Calculated properties

According to r2SCAN+rVV10, orthorhombic Ca₃Tl₅ (space group Cmcm, no. 63) has a density of 8.50 g/cm³, an energy above competing phases of -2 meV/atom, a cohesive energy of 2.72 eV/atom and a states at Fermi level of 0.39 per eV per atom. According to r2SCAN+rVV10, KAlH2F2 (space group P4/mbm) has a density of 2.39 g/cm³, an energy above competing phases of 44 meV/atom and a cohesive energy of 3.79 eV/atom. At the r²SCAN level, monoclinic SbB₃O₆ (space group C2, no. 5) shows a density of 3.76 g/cm³, an energy above competing phases of -26 meV/atom and a cohesive energy of 6.10 eV/atom. At the r²SCAN level, orthorhombic Rb₂UTiO₆ (space group Amm2, no. 38) shows a density of 6.15 g/cm³ and a cohesive energy of 5.78 eV/atom. Experiment gives Be(OH)2 (P212121) a density of 1.92 g/cm³ (298 K) and a cohesive energy of 517.98 kcal/mol (single crystal, atomization enthalpy at 298.15 K). According to r²SCAN, behoite (Be(OH)₂) has a density of 1.97 g/cm³, an energy above competing phases of -8 meV/atom and a cohesive energy of 4.66 eV/atom. According to r²SCAN, rhombohedral Li₂NiRu₃Si₂ (space group R3m, no. 160) has a density of 7.74 g/cm³, a cohesive energy of 4.91 eV/atom and a states at Fermi level of 0.784 per eV per atom. According to r²SCAN, hexagonal Ca₄Ga₃Si₅ (space group P6̄m2, no. 187) has a density of 3.34 g/cm³, an energy above competing phases of 24 meV/atom and a states at Fermi level of 0.35 per eV per atom. As measured, ScN (Fm-3m) has a density of 4.21 g/cm³ (cubic, theoretical density) and a cohesive energy of 6.7 eV per atom (rock-salt). At the r²SCAN level, rock-salt ScN (space group Fm3̄m, no. 225) shows a density of 4.30 g/cm³, an energy above competing phases of -280 meV/atom and a cohesive energy of 6.59 eV/atom. Experiment gives LiVO2 (R-3m) a density of 4.4 g/cm³. At the r2SCAN+U level, LiVO2 (space group I41/amd) shows a density of 4.25 g/cm³ and an energy above competing phases of 20 meV/atom. According to rev-vdW-DF2, monoclinic Y(OH)₂Br (space group P2₁/m, no. 11) has a density of 4.43 g/cm³ and an energy above competing phases of -35 meV/atom. According to optB86b-vdW, trigonal GeBrCl₄ (space group P3̄, no. 147) has a density of 2.28 g/cm³ and an energy above competing phases of 72 meV/atom. According to r2SCAN+rVV10, cubic AcOsN₃ (space group Pm3̄m, no. 221) has a density of 12.23 g/cm³, an energy above competing phases of 108 meV/atom, a cohesive energy of 5.95 eV/atom and a states at Fermi level of 0.36 per eV per atom. When MoO3 (orthorhombic, Pnma) is measured, the density is 4.69 g/cm³ and the cohesive energy is 2136 kJ/mol (atomization energy at 0 K). According to r²SCAN, ε-MoO₃ has a density of 4.60 g/cm³, an energy above competing phases of 28 meV/atom and a cohesive energy of 5.58 eV/atom. In the lab, Cs2LiLaBr6 (elpasolite, Fm-3m) shows a density of 4.2 g/cm³ (single crystal, Ce-doped). At the r²SCAN level, cubic elpasolite Cs₂LiLaBr₆ shows a density of 4.08 g/cm³, an energy above competing phases of 12 meV/atom and a cohesive energy of 3.60 eV/atom. According to r2SCAN+D4, rhombohedral AuICl₂ (space group R3m, no. 160) has a density of 5.20 g/cm³. According to r²SCAN, orthorhombic K₂BiH (space group Pnma, no. 62) has a density of 3.56 g/cm³ and an energy above competing phases of 15 meV/atom.